compound & space group & case & functional & remark & result \\
\hline
amorphous In-Ga-Zn oxide (In:Ga:Zn = 2:3:1) & - & O atom (bonded to 3 Ga at 1.87 to 1.92 Å), defect-free, quenched sample 8 & LAK on r²SCAN geometries & such values missed their lab check; a learned potential made the glass & quadrupole coupling C_Q of ¹⁷O 5.18 MHz \\
amorphous In-Ga-Zn-O (In:Ga:Zn = 1:1:2) & - & O atom (neighbours Zn at 1.91 Å (which has 4 O), Zn at 2.05 Å (5 O), In at 2.16 Å (5 O), In at 2.42 Å (5 O); 2.99 Å from the defect) at an O vacancy holding two H (charge 0; as two H on metals; the missing O was bonded to 2 In and 2 Zn; nearest metals Zn at 1.8 Å, In at 2.2 Å, In at 2.4 Å, Zn at 2.6 Å and Ga at 3.3 Å) & r²SCAN ΔSCF & not checked against measurements; a learned potential made the glass & core-level O 1s binding-energy shift (relative to its element's mean in the defect-free film) -0.65 eV \\
Ti3SiC2 & P63/mmc & Sn migration by the vacancy mechanism, on Si's site, paired with a vacancy of Si & PBEsol on r²SCAN geometries & not checked against measurements; activation energies built on it missed their lab check & migration barrier (within the (001) plane) 0.89 eV; top of the highest hop in which the guest moves (above the lowest guest-vacancy pair) 0.89 eV \\
interstitial H in amorphous In-Ge oxide (In:Ge = 5:1) & - & 155-atom sample no. 2, Fermi level at the conduction band minimum, against ½H2 & HISS & a learned potential made the glass; the activation energy is too high, to judge by measurements on In-Ga-Zn oxides; corrected for the glass's own relaxation & lowest formation energy plus long-range migration barrier (charge +1) -0.05 eV \\
TiN & Fm$\bar{3}$m & diffusion of interstitial P, kick-out configuration with P in place of N at the energy minimum, taken at the highest saddle for 3D migration, with 2 N and 2 Ti around P & r2SCAN meta-GGA & rough, from a coarse k-mesh & relaxation volume 22.2 Å³ \\
β-Si$_{3}$N$_{4}$(0001) slab with 6.0 NH$_{2}$ and 6.0 NH surface sites per nm² & - & reaction N-H* + TiF4 → N-TiF3* + HF (first ligand exchange), in-plane supercell area of 1.50 nm² & transition-state theory on HSE06-D3(BJ)//r²SCAN+rVV10 with a CCSD(T) cluster correction & r2SCAN+rVV10 missed its lab check on barriers; the products lie above the transition state & log10 of the rate of crossing the barrier in s⁻¹ (from the gas at 1 Torr, per free site, 300 °C) 0.7; log10 of the rate of crossing the barrier in s⁻¹ (from the gas at 1 Torr, per free site, 400 °C) 0.8; log10 of the rate constant of crossing the barrier in s⁻¹ (from the adsorbed state, 100 °C) -4.7; log10 of the rate constant of crossing the barrier in s⁻¹ (from the adsorbed state, 200 °C) -0.9; log10 of the rate constant of crossing the barrier in s⁻¹ (from the adsorbed state, 300 °C) 1.6; log10 of the rate constant of crossing the barrier in s⁻¹ (from the adsorbed state, 400 °C) 3.4 \\
the reaction Ir(cyclo[CCHCHCHCH])(C2H4)2* → Ir(C2H4)2* + cyclo[CCHCHCHCH]* on Ir(100) & - & - & harmonic transition-state theory on optB88-vdW//rev-vdW-DF2 & the same calculation in rev-vdW-DF2 missed its lab check on barriers; an adsorbate's ring lies on the surface, and has nearly left its metal & log10 of the forward rate constant in s⁻¹ (200 °C) 8.0; log10 of the forward rate constant in s⁻¹ (300 °C) 8.9; log10 of the forward rate constant in s⁻¹ (400 °C) 9.5 \\
IrSi & Pnma & Ar migration by the interstitial mechanism, on the way Ar takes a site of Si and pushes that atom out, in the fastest direction, along [010] & PBEsol + harmonic transition-state theory on rescaled r²SCAN geometries and vibrations & not checked against measurements; the small cell strains the interstitial, raising its energy; the small cell strains the saddle, raising its energy; one saddle of the network is mostly a move of host atoms, with an assumed prefactor; a lower path may have been missed; most of the impurity would be trapped at vacancies, so a measured diffusivity would be lower & log10 of the diffusivity in m²/s (100 °C) -33.8; log10 of the diffusivity in m²/s (400 °C) -22.0; log10 of the diffusivity in m²/s (800 °C) -16.5; activation energy of diffusion (Arrhenius slope at 400 °C) 1.97 eV; log10 of the diffusion prefactor D0 in m²/s (400 °C) -7.2 \\